{"compound": "Ir(hfac)(CO)2 adsorbed on Ir(211) precovered with 7.7 NH per nm²", "system": "1.82 nm² cell, hfac: hexafluoroacetylacetonate", "method": "rev-vdW-DF2", "remark": "an adsorbed state may be short-lived; it may split as it lands", "net charge of the adsorbed species by Bader analysis [e]": -0.60, "adsorbate-induced work function change [eV]": 0.43, "highest harmonic wavenumber of the adsorbate [1/cm]": 3132}
{"compound": "Si2H6* on F-precovered Rh(111), 11.9 F nm⁻²", "system": "A = 1.01 nm²", "method": "rev-vdW-DF2", "remark": "an adsorbed state may be short-lived; it may split as it lands", "net charge of the adsorbed species by Bader analysis [e]": 0.79, "adsorbate-induced work function change [eV]": -1.28, "highest harmonic wavenumber of the adsorbate [1/cm]": 2222}